{"formula": "CaScPt2Al", "sg": "I-4m2, No. 119", "xc": "r2SCAN", "density of states within about 0.2 eV of the Fermi level [states/eV per atom]": 0.507, "Drude plasma energy (mean over directions) [eV]": 4.128, "Drude plasma energy (in the basal plane) [eV]": 4.125, "Drude plasma energy (along c) [eV]": 4.134, "resistivity times mean free path, ρλ (mean over directions) [10⁻¹⁶ Ω m²]": 16.03, "resistivity times mean free path, ρλ (in the basal plane) [10⁻¹⁶ Ω m²]": 15.98}
{"formula": "Fe2CoPtNi2", "sg": "P4mm", "xc": "HISS", "remark": "doubtful: the cell isn't fully relaxed", "density of states within about 0.2 eV of the Fermi level [states/eV per atom]": 0.277, "spin polarisation near the Fermi level [%]": -26.54, "largest spin moment on one atom [μB]": 3.434}